First-principles data

corundum (aluminum oxide), Hf(Al)–Cl(O) pair, charge +1, spin 1/2, about C1 symmetry, nucleus: O with 3 Al at 1.83 to 1.95 Å and 1 Hf at 2.08 Å, 2.08 Å from the atom with the most spin / PBEsol on HSE06 geometries / Fermi contact hyperfine coupling a_iso of ¹⁷O: -1.48 MHz / ¹⁷O dipolar hyperfine coupling T (A∥ = a_iso + 2T): -6.06 MHz / nuclear quadrupole coupling constant of ¹⁷O: -2.40 MHz / local spin population from Voronoi analysis: 0.067 electrons
reaction AlH2(Cp)* → AlH(Cp)* + H* on Al/Cu-terminated η2-CuAl(001) (axes b < c < a) / r2SCAN+rVV10//rev-vdW-DF2 (remark: the same calculation in rev-vdW-DF2 missed its lab check; no saddle was found on the path; the top lies below the separated reactants or products) / activation energy along the proposed path, from the adsorbed reactant: 0.40 eV / apparent barrier along the proposed path, referenced to the gas-phase reactant: -1.99 eV
hafnium diboride (HfB2) in P6/mmm, zinc diffusing interstitially / optB86b-vdW on r2SCAN geometries (remark: not checked against measurements; may not be converged with the cell's size; a lower path may be missing) / highest saddle-point energy along the Zn diffusion path relative to bulk Zn: 11.73 eV
dinickel silicide (Ni2Si) in Pnma, Be(Si) center / PBEsol on r2SCAN geometries (remark: not checked against measurements) / solution energy of Be relative to bulk Be and bulk Si: 0.56 eV
hydroxylated α-cristobalite SiO2(101) with 4.9 single silanols per nm², reaction O-Ni(C5H5)* + H2O → O-Ni(OH)* + CpH (co-reactant's ligand exchange; following O-H* + NiCp2 → O-Ni(C5H5)* + CpH; the grafted Ni is bonded to one O of the surface), 1.63 nm² simulation cell / transition-state theory on HSE06-D3(BJ)//r2SCAN+rVV10 (remark: r2SCAN+rVV10 missed its lab check on barriers; a higher saddle may lie on the way; the products lie above the transition state) / base-10 logarithm of the rate constant (s⁻¹) at 300 °C, with the adsorbed state as the initial state: 2.6 / base-10 logarithm of the rate constant (s⁻¹) at 400 °C, with the adsorbed state as the initial state: 4.1
hydroxylated bixbyite Y2O3(111), with 3.1 bridging OH per nm², reaction O-Y(C5H5)2* + H2O → O-Y(C5H5)(OH)* + CpH (co-reactant's ligand exchange; following O-H* + YCp3 → O-Y(C5H5)2* + CpH; the grafted Y is bonded to one O and one OH of the surface), 1.94 nm² cell / r2SCAN+rVV10 (remark: this method missed its lab check on barriers; the barrier may be largely the molecule's release from another site) / transition-state energy relative to the adsorbed state: 1.19 eV / transition-state energy relative to the separated reactants: 0.06 eV / ΔE‡_rev (adsorbed products): 0.46 eV / overall reaction barrier, maximum energy rise from any state to a subsequent state, including product desorption: 1.32 eV
initially bare Si(100), with buckled dimers (p(2×2)), after adding 13.5 F per nm², one impact of a neutral 50 eV Ar atom, incident along the normal, aimed at a point 0.1 Å from the highest Si atom, on a line that passes 1.30 Å from F 0.8 Å above the top and 1.50 Å from F 0.6 Å above the top, slab at 0 K, depths below the host's highest atom, negative above it / r2SCAN molecular dynamics (remark: one trajectory, not a mean) / kinetic energy of the impinging particle at a simulation time of 44.6 fs: 1.50 eV / kinetic energy of the impinging particle at a simulation time of 66.6 fs: 1.81 eV / kinetic energy of the impinging particle at a simulation time of 87.7 fs: 2.01 eV / kinetic energy of the impinging particle at a simulation time of 108.7 fs: 2.05 eV
decomposition of surface-bound CH3 to surface-bound CH2 and hydrogen adatom on Rh(100) / RPBE//rev-vdW-DF2 / transition-state energy relative to the adsorbed reactant: 0.38 eV
V_Si defect in the near-interface region of SiO2-on-Si0.5Ge0.5(001) with Si0.5Ge0.5 pseudomorphically strained to Si, 2.2 Å from interface 1 toward the Si0.5Ge0.5 interior, site neighbours 2 Ge + 2 Si, Fermi level at the valence-band edge of Si0.5Ge0.5, relative to elemental Si / HISS (remark: one site in one model; not checked against measurements) / formation energy of the -1 charge state: 2.78 eV / formation energy of the -2 charge state: 3.73 eV
α-stannous oxide, H(i)–H(i) pair, charge 0, C4v symmetry, local vibrational mode: the 3rd highest of 3, mainly a rattling of the whole H2 molecule, 2-fold degenerate / r2SCAN / harmonic vibrational wavenumber: 574 cm^-1 / harmonic vibrational wavenumber (fewer displacements, as in the comparison of functionals): 576 cm^-1
amorphous Ga-Zn-O with Ga:Zn = 1:1, Zn atom (bonded to 3 O; to 4 O without the defect; 3.92 Å from the defect) at an O vacancy (charge +2; the missing O was bonded to 2 Ga and 1 Zn; nearest metals Zn at 2.1 Å, Ga at 2.1 Å, Ga at 2.5 Å, Ga at 3.1 Å and Ga at 3.7 Å) / r2SCAN (remark: such values missed their lab check; a learned potential made the glass; includes a lasting rearrangement of the glass) / nuclear quadrupole coupling constant C_Q of ⁶⁷Zn: 52.4 MHz / EFG asymmetry parameter η: 0.34
P-4m2 phase of GaAlAs2 with carbon substituted for 3.12% of its arsenic atoms (6.8×10²⁰ dopants per cm³), chemically ordered alloy, periodic neutral impurities, r2SCAN lattice of the undoped host, spin-orbit coupling neglected / HSE06 on r2SCAN geometries (remark: not checked against measurements) / ΔE_VBM (doped minus undoped, host cores aligned): 0.072 eV / remaining spectral weight at the top of the valence band: 98 % / C share of the VB edge: 1.7 % / host-core-aligned shift of the conduction band minimum (CBM) with doping: 0.015 eV / spectral weight PKm(k) of the conduction band edge state: 98 % / C-projected weight of the conduction-band edge: 1.1 %
zirconium monocarbide (ZrC) in Fm-3m, vacancy-mediated migration of bismuth, replacing carbon, with a carbon-site vacancy as its partner / optB86b-vdW on r2SCAN geometries (remark: not checked against measurements; activation energies built on it missed their lab check) / 3D migration barrier: 3.63 eV / energy of the highest solute–vacancy exchange transition state above the lowest-energy solute–vacancy pair: 2.72 eV
antipolar orthorhombic (Pbca) Hf0.75Zr0.25O2 with Gd on 12.5% of the cation sites and compensating vacancies on 3.12% of the O sites, stress-free, one quasi-random Hf21Zr7Gd4O62 cell / LDA (remark: not checked against measurements) / relative energy with respect to the ferroelectric Pca2_1 phase: -0.6 meV per formula unit
tetragonal germania, Fe(Ge) center, charge -1, spin 5/2, about D2h symmetry, nucleus: Ge with 6 O at 1.83 to 1.92 Å, 3.44 Å from the atom with the most spin, mean of 4 alike / DD-PBE0 on HSE06 geometries (remark: the isotropic part lacks core polarization) / isotropic ⁷³Ge hyperfine constant: -0.60 MHz / anisotropic ⁷³Ge hyperfine coupling constant b (A∥ = a + 2b): -0.10 MHz
wurtzite GaN in P63mc, In on Ga's site next to a vacancy of Ga, net spin 2 μB at charge +1 and 3 μB at charge 0 / HISS (remark: the same atoms are lower as another defect; may be a broken-symmetry spin state; the spin is unsure; the carrier's state changes on the way, so the curve is extrapolated; the carrier changes its orbital on the way; from an extrapolated curve; such barriers missed their lab check, and real ones can be far lower) / Eb,n (classical, CC diagram, q = +1 before capture): 2.17 eV
the transition state of the gas-phase ligand exchange HfH2F2 + SiH4 → HfH3F + SiH3F, singlet path / ωB97X-D3(BJ) / r(Si–F) for the bond being formed: 1.79 Å / MBO(Si···F) for the bond being formed: 0.66
4H-SiC in P63mc, Sc on Si's site next to a vacancy of C, 4H polytype, charge 0, spin 1/2, on the hexagonal site of C and the quasi-cubic site of Si, about Cs symmetry, nucleus: Si with 4 C at 1.88 to 1.89 Å, 6.28 Å from the atom with the most spin, mean of 2 alike / HSE06 / local spin population from Voronoi analysis: 0.009 electrons / PAW-sphere s spin population of the atom: 0.002 electrons / PAW-sphere p spin population of the atom: 0.003 electrons / integrated d spin density inside the atomic PAW sphere: 0.001 electrons
SiH2CH3 adsorbed on Si-terminated CoSi2(111) precovered with 2.7 Me-amd per nm², 1.49 nm² cell, Me-amd: N,N'-dimethylacetamidinate / RPBE//rev-vdW-DF2 (remark: the same calculation in rev-vdW-DF2 missed its lab check on clean surfaces; an adsorbed state may be short-lived; the layer has a lower arrangement that the search missed; the clean surface's cell may differ in width) / adsorption energy penalty vs. the clean surface (positive = weaker binding): 0.35 eV
tungsten cluster (n = 4) on a bare IrO2(110) substrate / r2SCAN+rVV10 (remark: the thin slab distorts; this method missed its lab check; reactions weren't searched for, so a lower one may exist) / energy difference E(surface bonds broken) − E(lowest intact form): -5.91 eV
gas-phase ion-pair formation e⁻ + Y(NH2)(OEt)2 → Y(NH2)(OEt)⁺ + OEt⁻ + e⁻ / ωB97M-V//ωB97X-D3(BJ) (remark: not checked against measurements) / thermochemical onset at 0 K: 8.64 eV
(-111)-oriented monoclinic HfO2 after surface hydroxylation (2.3 × 10¹⁴ terminal and 2.3 × 10¹⁴ bridging OH groups/cm²), C atom (bonded to 3 H and Al) of intact adsorbed AlMeCl2, coverage 0.76 × 10¹⁴ cm⁻² / r2SCAN+rVV10 (remark: a bond of the surface opens) / minimum C–H bond length: 1.09 Å / maximum C–H bond length: 1.10 Å / interatomic distance between bonded C and Al atoms: 1.96 Å / height above the topmost non-hydrogen atom of the adsorbate-free surface: 2.7 Å
(110) face of bare tantalum, ordered monolayer of the thiol C7H8S (R-SH → RS* + ½ H2, R = benzyl), areal density 3.72 nm⁻², 2-molecule supercell / rev-vdW-DF2 (remark: a ring has leant over, and binds through its carbons) / ⟨N_bonds⟩ (molecule–surface): 8.5 per molecule / avg. bond length, adsorbate C to substrate Ta: 2.39 Å / avg. bond length, adsorbate S to substrate Ta: 2.63 Å
the aqueous cleavage of the Si-O bond of Si(OH)2F-OH by H2PO4⁻, 3 further explicit waters, etchant at 1 mol/L, associative path / r2SCAN-D4/SMD//B3LYP-D4 (remark: this method missed its lab check; the change with temperature is unreliable) / log10(k_Eyring/s⁻¹) per bond at 80 °C with 1 mol/L etchant: 8.0 / log10(k_Eyring/s⁻¹) per bond at 160 °C with 1 mol/L etchant: 7.2